DFT results

With r2SCANh, we obtain for CdLiRbO2 (space group C2/m) (under biaxial strain of +3% in the (001) plane) a calculated band gap of 2.36 eV. Calculations on Cd3HgTl4Cl4 (space group I-42m) (+1.2% biaxial strain in the (001) plane) with r2SCAN+SOC (remark: doubtful) yield a density of states within about 0.4 eV of the Fermi level of 0.092 states/eV per atom. Calculations on Rh10NiPt (space group I4/mmm) with SevenNet-l3i5 (machine-learned potential) yield a shear modulus (Hill average) of 93.09 GPa, a Young's modulus (Hill average) of 250.3 GPa, a highest zone-centre vibration of the computed cell of 203.4 cm⁻¹, an energy of mixing from Rh5Pt and Rh5Ni in the P4/mmm structure of -21.26 meV/atom, a Poisson's ratio (Hill average) of 0.344 and a longitudinal speed of sound in a polycrystal of 5.588 km/s. With SevenNet-0 (machine-learned potential), we obtain for WHf2Si6 (space group C222) a formation energy of -0.49 eV per atom. Calculations on Cu2Ag2SnSb (space group P4mm) with r²SCAN yield a formation energy of 0.11 eV per atom. With vdW-DF3-opt1, we obtain for CsIF2 (space group P6_3/mmc) a mean electron effective mass of 0.87 electron masses. Calculations on Al2PdHf (space group P4/mmm) with rev-vdW-DF2 (remark: without LO-TO splitting) yield a highest zone-center phonon frequency of 320 cm⁻¹. With PBEsol, we obtain for Cs2RuClBr5 (space group I4mm) a net magnetic moment of 0.22 μB per atom.